Simulation summary

formula; space group; method; remark; result
ZrAl8C7; R-3m; HSE06+SOC; -; "Sa (undoped, 300 K) -404 μV K⁻¹; Sa (undoped, 600 K) -226 μV K⁻¹; Sa (undoped, 900 K) -162 μV K⁻¹"
α-HgI2; P42/nmc; HSE06+SOC; -; "Sa (undoped, 900 K) -637 μV K⁻¹; Seebeck coefficient along c at zero doping and T = 900 K -760 μV K⁻¹"
AlB2-type ZrB2; P6/mmm; r²SCAN+SOC; The undoped crystal's own electrons and holes change the coefficient by 10 μV/K or more up to 10²¹ per cm³ at 300 K, up to 10²¹ at 600 K and up to 10²¹ at 900 K, and the second set's often at heavier doping and lower temperature too. Those values, of which some even have their sign reversed, hang on the overlap, and on giving electrons and holes the same relaxation time. r2SCAN can close a real gap. HSE06 gives these bands no gap; "Seebeck coefficient S of the undoped material at room temperature -11 μV K⁻¹; Seebeck coefficient S of the undoped material at 600 K -23 μV K⁻¹; Seebeck coefficient S of the undoped material at 900 K -33 μV K⁻¹"
Tl2Pt2O7; Fd-3m; r²SCAN+SOC; The undoped crystal's own electrons and holes change the coefficient by 10 μV/K or more up to 10¹⁹ per cm³ at 900 K, and the second set's often at heavier doping and lower temperature too. Those values hang on the gap, and on giving electrons and holes the same relaxation time. r2SCAN usually makes a gap too narrow. HSE06 gives these bands a gap of 1.70 eV; "Seebeck coefficient S of the undoped material at 600 K -414 μV K⁻¹; Seebeck coefficient S of the undoped material at 900 K -313 μV K⁻¹"
NaAsS2; P2_1/c; r²SCAN+SOC; -; Seebeck coefficient S of the undoped material at 900 K -709 μV K⁻¹
Cu2HgSiTe2Se2; C2; r²SCAN+SOC; The undoped crystal's own electrons and holes change the coefficient by 10 μV/K or more up to 10¹⁹ per cm³ at 600 K and up to 10²⁰ at 900 K, and the second set's often at heavier doping and lower temperature too. Those values, of which some even have their sign reversed, hang on the gap, and on giving electrons and holes the same relaxation time. r2SCAN usually makes a gap too narrow. HSE06 gives these bands a gap of 0.76 eV; "thermopower S at room temperature (undoped, direction of third-highest electrical conductivity) -362 μV K⁻¹; thermopower S at 600 K (undoped, direction of third-highest electrical conductivity) -227 μV K⁻¹; thermopower S at 900 K (undoped, direction of third-highest electrical conductivity) -112 μV K⁻¹"
strontium tin oxide Sr4Sn4O11; P1; r²SCAN+SOC; -; "undoped Seebeck coefficient along the best-conducting direction at 900 K -9 μV K⁻¹; S (undoped, second-best conducting axis, 900 K) 51 μV K⁻¹; thermopower S at 900 K (undoped, direction of third-highest electrical conductivity) -644 μV K⁻¹"
Au3NbTe2Se2; Cmm2; r²SCAN+SOC; The undoped crystal's own electrons and holes change the coefficient by 10 μV/K or more up to 10¹⁸ per cm³ at 900 K, and the second set's often at heavier doping and lower temperature too. Those values hang on the gap, and on giving electrons and holes the same relaxation time. r2SCAN usually makes a gap too narrow. HSE06 gives these bands a gap of 1.46 eV; "Seebeck coefficient S of the undoped material at 600 K 459 μV K⁻¹; Seebeck coefficient S of the undoped material at 900 K 409 μV K⁻¹"
Ba2Se3S; P1; r²SCAN+SOC; The undoped crystal's own electrons and holes change the coefficient by 10 μV/K or more up to 10¹⁹ per cm³ at 900 K, and the second set's often at heavier doping and lower temperature too. Those values, of which some even have their sign reversed, hang on the gap, and on giving electrons and holes the same relaxation time. r2SCAN usually makes a gap too narrow. HSE06 gives these bands a gap of 1.67 eV; "Seebeck coefficient S of the undoped material at 600 K -774 μV K⁻¹; Seebeck coefficient S of the undoped material at 900 K -563 μV K⁻¹"
Cd2P3I; C2/c; r²SCAN+SOC; -; "undoped Seebeck coefficient along the best-conducting direction at 900 K -428 μV K⁻¹; S (undoped, second-best conducting axis, 900 K) -335 μV K⁻¹; thermopower S at 900 K (undoped, direction of third-highest electrical conductivity) -580 μV K⁻¹"
Mg-Hf-Ni-Bi compound MgHfNi2Bi2; I-42d; HSE06+SOC; -; "Seebeck coefficient S of the undoped material at room temperature 118 μV K⁻¹; Seebeck coefficient S of the undoped material at 600 K 43 μV K⁻¹; Seebeck coefficient S of the undoped material at 900 K 23 μV K⁻¹"
CaAs; P-62m; r²SCAN+SOC; The undoped crystal's own electrons and holes change the coefficient by 10 μV/K or more up to 10¹⁹ per cm³ at 300 K, up to 10²⁰ at 600 K and up to 10²⁰ at 900 K, and the second set's often at heavier doping and lower temperature too. Those values, of which some even have their sign reversed, hang on the gap, and on giving electrons and holes the same relaxation time. r2SCAN can close a real gap. HSE06 gives these bands a gap of 0.27 eV; "Seebeck coefficient S of the undoped material at room temperature -136 μV K⁻¹; Seebeck coefficient S of the undoped material at 600 K -143 μV K⁻¹; Seebeck coefficient S of the undoped material at 900 K -142 μV K⁻¹"